Crystal	Symmetry	System	Functional	Remark	Result
tetragonal Al3 Os2	I4/mmm	free-standing (101) slab, 0.67 nm thick,, 11-layer slab, Al-terminated on both sides, outermost Al–Al interlayer spacing 0.59 Å before relaxation	RPBE on rescaled r2SCAN geometries	not checked against measurements	excess energy with respect to bulk at 0 K with metallic aluminum as the reference for surplus atoms 0.408 eV/atom; excess energy normalised by nominal surface area (T = 0 K, extra atoms referred to aluminum metal) 1.56 J m⁻²
hexagonal Al3 Ir1	P63/mmc	free-standing (11-20) slab, 1.07 nm thick,, 5-layer slab	PBEsol on rescaled r2SCAN geometries	not checked against measurements	E − E_bulk per atom at 0 K 0.252 eV/atom; excess energy normalized by the nominal surface area at 0 K 1.41 J m⁻²
ScAl	Pm-3m	free-standing 1.19 nm thick (110) film, 5 atomic layers	PBEsol on rescaled r2SCAN geometries	not checked against measurements	E − E_bulk per atom at 0 K 0.291 eV/atom; excess energy normalized by the nominal surface area at 0 K 1.47 J m⁻²
tetragonal Si1 Ta2	I4/mcm	free-standing (100) slab, 0.41 nm thick,, 4 atomic layers, symmetric Si termination	PBEsol on rescaled r2SCAN geometries	not checked against measurements	excess energy with respect to bulk at 0 K with diamond-cubic silicon as the reference for surplus atoms 1.148 eV/atom; surface energy per nominal area at 0 K (excess atoms referenced to diamond-cubic Si) 2.38 J m⁻²
cubic Ni	Fm-3m	free-standing (110) slab, 1.84 nm thick,, 15-layer slab	r2SCAN on rescaled PBEsol geometries	not checked against measurements	E − E_bulk per atom at 0 K 0.179 eV/atom; excess energy normalized by the nominal surface area at 0 K 2.52 J m⁻²
cubic Hf1 N1	Fm-3m	free-standing (110) slab, 0.64 nm thick,, 4-layer slab	PBEsol on rescaled r2SCAN geometries	not checked against measurements	E − E_bulk per atom at 0 K 0.692 eV/atom; excess energy normalized by the nominal surface area at 0 K 3.12 J m⁻²
RhSi	Pnma	free-standing 0.79 nm diameter [100] nanowire, 20 atoms per repeat, as Rh10Si10	RPBE on rescaled r2SCAN geometries	not checked against measurements; partly reconstructed from the ideal cut	E − E_bulk per atom at 0 K 0.743 eV/atom; excess energy normalized by the nominal surface area at 0 K 1.69 J m⁻²
tetragonal N1 W2	I41/amd	freestanding NW (wire axis ∥ [110], D = 0.78 nm), modeled as a periodic W16N8 cell of 24 atoms	RPBE on rescaled r2SCAN geometries	not checked against measurements; partly reconstructed from the ideal cut	E − E_bulk per atom at 0 K 0.877 eV/atom; excess energy normalized by the nominal surface area at 0 K 2.23 J m⁻²
Ti	P63/mmc	free-standing 0.44 nm diameter [0001] nanowire, 4 atoms per repeat	r²SCAN	not checked against measurements; magnetic here, unlike the bulk, perhaps spuriously	E − E_bulk per atom at 0 K 2.309 eV/atom; excess energy normalized by the nominal surface area at 0 K 2.33 J m⁻²
tetragonal Al3 Ti1	I4/mmm	free-standing (101) slab, 1.83 nm thick,, D0_22, 21-layer slab, both surfaces Al-terminated, cleavage plane 0.87 Å above the next Al plane	r²SCAN	not checked against measurements	excess energy with respect to bulk at 0 K with metallic aluminum as the reference for surplus atoms 0.175 eV/atom; excess energy normalised by nominal surface area (T = 0 K, extra atoms referred to aluminum metal) 1.65 J m⁻²
Ta2N	P-3m1	free-standing 1.96 nm thick (0001) film, 12 atomic layers, both faces Ta-terminated and cut 1.26 Å above the next N layer	r²SCAN	not checked against measurements	E − E_bulk per atom at 0 K 0.265 eV/atom; excess energy normalized by the nominal surface area at 0 K 3.11 J m⁻²
orthorhombic Si2 Zr1	Cmcm	freestanding NW (wire axis ∥ [001], D = 0.42 nm), modeled as a periodic ZrSi2 cell of 3 atoms	PBEsol on rescaled r2SCAN geometries	not checked against measurements	E − E_bulk per atom at 0 K 2.360 eV/atom; excess energy normalized by the nominal surface area at 0 K 2.40 J m⁻²
cubic Al2 Pt1	Fm-3m	free-standing (100) slab, 0.49 nm thick,, 3 atomic layers, symmetric Al termination	RPBE on rescaled r2SCAN geometries	not checked against measurements	excess energy with respect to bulk at 0 K with metallic aluminum as the reference for surplus atoms 0.561 eV/atom; excess energy normalised by nominal surface area (T = 0 K, extra atoms referred to aluminum metal) 1.26 J m⁻²
cubic Mo3 Si1	Pm-3n	free-standing (100) slab, 0.18 nm thick,, 1 atomic plane(s), mixed Mo-Si plane exposed top and bottom	r²SCAN	not checked against measurements; partly reconstructed from the ideal cut; magnetic here, unlike the bulk, perhaps spuriously	excess energy with respect to bulk at 0 K with diamond-cubic silicon as the reference for surplus atoms 2.665 eV/atom; surface energy per nominal area at 0 K (excess atoms referenced to diamond-cubic Si) 2.68 J m⁻²
cubic Ru1 Si1	Pm-3m	free-standing (110) slab, 1.86 nm thick,, 9-layer slab	PBEsol on rescaled r2SCAN geometries	not checked against measurements	E − E_bulk per atom at 0 K 0.158 eV/atom; excess energy normalized by the nominal surface area at 0 K 1.90 J m⁻²
Re	P63/mmc	free-standing 0.22 nm thick (0001) film, 1 atomic layer	RPBE on rescaled r2SCAN geometries	not checked against measurements; the relaxation wasn't fully converged	E − E_bulk per atom at 0 K 2.772 eV/atom; excess energy normalized by the nominal surface area at 0 K 3.31 J m⁻²